At the r2SCAN on HSE06 geometries level, La-site Ni (Ni_{La}) in hexagonal La₂O₃ (charge 0, spin 3/2, about C3v symmetry, nucleus: La with 7 O at 2.34 to 2.74 Å, 3.34 Å from the atom with the most spin, mean of 3 alike) (remark: hardly checked against measurements for such a metal; the isotropic part lacks core polarization) shows an A_iso(¹³⁹La) of -2.13 MHz and an axial component T of the ¹³⁹La A-tensor (A∥ = a_iso + 2T) of 0.37 MHz.